DFT results

With r2SCAN+SOC, we obtain for mobile holes (h⁺) in AgSn2TeS3 [R-3m] (remark: The undoped crystal's own electrons and holes change the coefficient by 10 μV/K or more up to 10¹⁹ per cm³ at 300 K, up to 10²⁰ at 600 K and up to 10²¹ at 900 K, and the second set's often at heavier doping and lower temperature too. Those values, of which some even have their sign reversed, hang on the gap, and on giving electrons and holes the same relaxation time. r2SCAN usually makes a gap too narrow. HSE06 gives these bands a gap of 0.49 eV) a Seebeck coefficient at 900 K (doping 1e+18 per cm³) of -52 μV/K, a Seebeck coefficient at 900 K (doping 1e+19 per cm³) of -45 μV/K, a Seebeck coefficient at 900 K (doping 1e+20 per cm³) of 23 μV/K and a Seebeck coefficient at 900 K (doping 1e+21 per cm³) of 107 μV/K.

Calculations on ordered Sn0.25Ge0.25Si0.5 [I-42d] (temp. 300 K) with r2SCAN meta-GGA yield a lattice thermal conductivity (a) of 57 W/(m K), a lattice thermal conductivity (b) of 57 W/(m K) and a lattice thermal conductivity (c) of 51 W/(m K).